Simulation summary

| Crystal | Symmetry | Theory | Result |
|---|---|---|---|
| OsAgRbCl6 | P1, #1 | r2SCAN+rVV10 | avg. Bader vol. (Rb) 27.7 Å^3; avg. Bader vol. (Ag) 21.8 Å^3; avg. Bader vol. (Os) 13.8 Å^3; avg. Bader vol. (Cl) 29.0 Å^3 |
| SnCu3 | P6_3/mmc, #194 | DFT (r2SCAN) | avg. Bader vol. (Cu) 12.6 Å^3; avg. Bader vol. (Sn) 18.4 Å^3 |
| BaN3Cl | P2_1/m, #11 | DFT (r2SCAN) | avg. Bader vol. (Ba) 25.2 Å^3; avg. Bader vol. (N) 14.0 Å^3; avg. Bader vol. (Cl) 30.2 Å^3 |
| AgRuO4 | P-1 | DFT (r2SCAN) | avg. Bader vol. (Ag) 17.3 Å^3; avg. Bader vol. (Ru) 10.0 Å^3; avg. Bader vol. (O) 12.1 Å^3 |
| At4Cl | P1 | r2SCAN+rVV10 | avg. Bader vol. (At) 47.0 Å^3; avg. Bader vol. (Cl) 34.3 Å^3 |
| MnTa3(PO4)6 | P1 | r2SCAN+U | avg. Bader vol. (Mn) 7.5 Å^3; avg. Bader vol. (Ta) 8.9 Å^3; avg. Bader vol. (P) 2.8 Å^3; avg. Bader vol. (O) 16.3 Å^3 |
| AgPt8Ba3 | R3m, #160 | DFT (r2SCAN) | avg. Bader vol. (Ba) 21.1 Å^3; avg. Bader vol. (Pt) 20.2 Å^3; avg. Bader vol. (Ag) 18.6 Å^3 |
| calcite-type chromium orthoborate | - | r2SCAN+U | avg. Bader vol. (Cr) 7.7 Å^3; avg. Bader vol. (B) 1.4 Å^3; avg. Bader vol. (O) 11.4 Å^3 |
| Ba6PoO8 | Fm-3m | DFT (r2SCAN) | avg. Bader vol. (Ba) 25.8 Å^3; avg. Bader vol. (Po) 16.5 Å^3; avg. Bader vol. (O) 18.0 Å^3 |
| CuMnScSe3 | P21/m | DFT (r2SCAN) | avg. Bader vol. (Cu) 12.5 Å^3; avg. Bader vol. (Mn) 13.3 Å^3; avg. Bader vol. (Sc) 10.7 Å^3; avg. Bader vol. (Se) 28.1 Å^3 |
| Sr(AsF6)F | P-1 | DFT (r2SCAN) | avg. Bader vol. (Sr) 17.0 Å^3; avg. Bader vol. (As) 5.0 Å^3; avg. Bader vol. (F) 14.6 Å^3 |
| Cu3TeS | P2_1/m, #11 | r2SCAN+rVV10 | avg. Bader vol. (Cu) 13.7 Å^3; avg. Bader vol. (Te) 27.5 Å^3; avg. Bader vol. (S) 21.9 Å^3 |
| D022-Ga3Ti | - | DFT (r2SCAN) | avg. Bader vol. (Ti) 11.1 Å^3; avg. Bader vol. (Ga) 16.9 Å^3 |
| bcc elemental sodium | - | DFT (r2SCAN) | avg. Bader vol. (Na) 33.5 Å^3 |
| Gd6IrI10 | P-1 | r2SCAN+rVV10 | avg. Bader vol. (Gd) 19.3 Å^3; avg. Bader vol. (Ir) 38.0 Å^3; avg. Bader vol. (I) 48.1 Å^3 |
| VPaKO4 | Imma, #74 | r2SCAN+U | avg. Bader vol. (K) 19.5 Å^3; avg. Bader vol. (Pa) 17.0 Å^3; avg. Bader vol. (V) 11.6 Å^3; avg. Bader vol. (O) 15.6 Å^3 |
| Ba2AgP2O8 | C2/m, #12 | DFT (r2SCAN) | avg. Bader vol. (Ag) 20.2 Å^3; avg. Bader vol. (Ba) 24.8 Å^3; avg. Bader vol. (P) 2.9 Å^3; avg. Bader vol. (O) 16.3 Å^3 |
| ZnFe4C | C2/c, #15 | DFT (r2SCAN) | avg. Bader vol. (Fe) 11.1 Å^3; avg. Bader vol. (Zn) 12.9 Å^3; avg. Bader vol. (C) 8.8 Å^3 |
| Ir4MgLa2Sb3 | P-4m2, #115 | DFT (r2SCAN) | avg. Bader vol. (La) 21.5 Å^3; avg. Bader vol. (Mg) 5.8 Å^3; avg. Bader vol. (Ir) 25.2 Å^3; avg. Bader vol. (Sb) 20.9 Å^3 |
| MnCa2As2 | Cmc2_1, #36 | DFT (r2SCAN) | avg. Bader vol. (Ca) 14.8 Å^3; avg. Bader vol. (Mn) 15.7 Å^3; avg. Bader vol. (As) 38.4 Å^3 |
| PdRu5Sc6 | Immm, #71 | DFT (r2SCAN) | avg. Bader vol. (Sc) 10.1 Å^3; avg. Bader vol. (Ru) 22.9 Å^3; avg. Bader vol. (Pd) 22.5 Å^3 |
| In2AgMg2 | Amm2, #38 | DFT (r2SCAN) | avg. Bader vol. (Mg) 8.0 Å^3; avg. Bader vol. (Ag) 27.1 Å^3; avg. Bader vol. (In) 32.7 Å^3 |
| Pt8Ni2Fe | C2/m, #12 | DFT (r2SCAN) | avg. Bader vol. (Fe) 9.4 Å^3; avg. Bader vol. (Ni) 10.1 Å^3; avg. Bader vol. (Pt) 16.0 Å^3 |
| AlAg2Sc2 | Cmmm, #65 | DFT (r2SCAN) | avg. Bader vol. (Sc) 12.6 Å^3; avg. Bader vol. (Ag) 23.8 Å^3; avg. Bader vol. (Al) 23.7 Å^3 |